Computed values

r²SCAN predicts that cubic cobalt hafnium germanide (Co2HfGe) [Fm-3m, No. 225] has a bulk modulus B of 190 GPa.
r²SCAN gives cubic cesium selenide (Cs2Se) [Fm-3m, No. 225] a bulk modulus B of 13 GPa.
r²SCAN predicts that orthorhombic tantalum niobium beryllium boride (TaNb3Be4B4) [Pmm2, No. 25] has a bulk modulus B of 241 GPa.
r2SCAN+U gives Cu3FeGa2Rh2O9 [P-6m2] a bulk modulus B of 184 GPa.
r2SCAN+U gives orthorhombic sodium nickel ruthenium oxide (NaNiRuO4) [Pmc2_1, No. 26] a bulk modulus B of 131 GPa.
r2SCAN+U predicts that orthorhombic lithium aluminum molybdenum oxide (LiAlMo4O8) [Pmc2_1, No. 26] has a bulk modulus B of 167 GPa.
r²SCAN predicts that triclinic Cu29MgO24(AsO4)4 [P-1, No. 2] has a bulk modulus B of 148 GPa.
PBEsol predicts that rhombohedral magnesium tungsten molybdenum nitride (MgW2MoN6) [R3m, No. 160] has a bulk modulus B of 318 GPa.
r²SCAN gives tetragonal tantalum vanadium chromium boride (Ta4V13Cr3B16) [I4/m, No. 87] a bulk modulus B of 267 GPa.
r2SCAN+U predicts that rhombohedral lithium manganese oxide (Li12MnO7) [R-3m, No. 166] has a bulk modulus B of 95 GPa.
r²SCAN gives orthorhombic Mo2Mn2ZnAl2B2 [Cmmm, No. 65] a bulk modulus B of 152 GPa.
r2SCAN+rVV10 predicts that TlSb [F-43m] has a bulk modulus B of 38 GPa.
r²SCAN predicts that trigonal Na4Mn2Sc3RhS10 [P3m1, No. 156] has a bulk modulus B of 60 GPa.
r2SCAN+rVV10 predicts that Li5AsO [Pna21] has a bulk modulus B of 39 GPa.
r²SCAN gives monoclinic magnesium vanadium sulfide (Mg2V3S5) [C2/c, No. 15] a bulk modulus B of 90 GPa.
r²SCAN gives trigonal barium chromium ruthenium oxide (Ba2CrRuO6) [P-3m1, No. 164] a bulk modulus B of 142 GPa.